| crystal | space group | system | functional | remark | density of states within about 0.2 eV of the Fermi energy [states/eV per atom] |
|---|---|---|---|---|---|
| BaCuSnO4 | I4mm | at 2.5 GPa | PBEsol | doubtful | 0.148 |